Computed values

When orthorhombic MnCoNi2 (Pmmm, No. 47) (ε_[001] = -4.5%, uniaxial) is calculated with DFT-r2SCAN, the density of electronic states g(E) within roughly 0.4 eV on either side of the Fermi level is 0.836 states/eV per atom and the largest atomic spin magnetic moment is 3.623 μ_B.
When rhombohedral Sc2Se2Te (R3m, No. 160) (-1.5% equibiaxial strain in (0001)) is calculated with DFT-HSE06, the calculated E_gap is 0.56 eV.
When HfZrGe2O8 (I-4) is calculated with MACE-MPA-0 (machine-learned potential), the average volume per atom is 10.7 Å3/atom.
We ran DFT-PBE on monoclinic Ga2AlSbAs2 (Pm, No. 6) and found that its average volume per atom is 25.7 Å3/atom.
We ran DFT-PBEsol on β-lithium aluminide (Fd-3m, No. 227) ((001)-plane biaxial strain: +1.5%, cell clamped out of plane) and found that its lowest zone-centre optic mode frequency (negative when imaginary) is 258.8 cm⁻¹.
When K2NiF4-type calcium orthogermanate is calculated with HSE03, the calculated E_gap is 4.78 eV.
When trigonal Pb2SnI6 (P3m1, No. 156) is calculated with DFT (LDA) (remark: doubtful: it includes the strain energy of another functional's geometry), the E_form is -0.89 eV/atom.
When trigonal Li2BaMgAsPO8 (P3, No. 143) is calculated with DFT-HSE06, the calculated E_g^dir is 6.342 eV.
When Zr2HfSiO8 (I-4) is calculated with PBE+U (remark: doubtful), the electron effective mass m* is 2.79 m0.
When rhombohedral SrSc2HfO6 (R32, No. 155) is calculated with SevenNet-0 (machine-learned potential), the lowest zone-centre optic mode frequency (negative when imaginary) is -216.4 cm⁻¹.
We ran PET-OMAD-S (machine-learned potential) on trigonal ordered Si0.125Ge0.875 (P3m1, No. 156) (ε_[0001] = -3%, uniaxial) and found that its average volume per atom is 22.0 Å3/atom.
When GeSe2 (I-42d) (+1.5% uniaxial strain along [001]) is calculated with PET-OMat-S (machine-learned potential), the average volume per atom is 30.0 Å3/atom.